Calculated properties

PBEsol predicts that orthorhombic Nb4Ti2ZrHfGe4 (space group Amm2) (-1% uniaxial strain along [100]) has a calculated energy gap of 0.00 eV. LDA predicts that tetragonal Ti5C4 (space group I4/m) has a calculated energy gap of 0.00 eV.